Calculations on ReAl2 (space group P63/mmc) with LDA yield a calculated band gap of 0.0 eV.